Simulation summary

1. CrRh3 [Pm-3m], Mo substituting for Cr, 1 in 8: DFT-LDA electronic density of states near the Fermi level (within about 0.4 eV) 1.062 states/eV per atom, spin polarisation near the Fermi level 32.69 %, total magnetization of the cell 8.745 μB, maximum local spin moment 1.716 μB
2. SrLaRu2Ge2 [P4mm, no. 99]: r2SCAN+SOC electronic density of states near the Fermi level (within about 0.4 eV) 0.610 states/eV per atom
3. HfZrAsP [P-3m1], Ti substituting for Hf, 1 in 8: r2SCAN+SOC electronic density of states near the Fermi level (within about 0.4 eV) 0.280 states/eV per atom
4. Zr6RhSb2 [P31m], neutral H interstitial, 27-atom cell: GGA-PBEsol electronic density of states near the Fermi level (within about 0.4 eV) 0.752 states/eV per atom